DFT results

BaSrF2I2 in Imma was studied in LAK (remark: doubtful: it includes the strain energy of another functional's geometry), where its energy of mixing from BaFI and SrFI in the P4/nmm structure equals 16.44 meV/atom.

Within PW91, bismuth at the molybdenum position (site 1 of 2) in MoN in P63/mmc (on 1 of 16 sublattice sites) (remark: doubtful: it includes the strain energy of another functional's geometry) is found to have a substitution energy of 6.24 eV.